Calculations on ordered MoS1.5Se0.25Te0.25 (Pm, #6) (at 2 GPa) with GLLB-SC yield a direction-averaged hole mass mh (harmonic mean) of 0.772 m₀.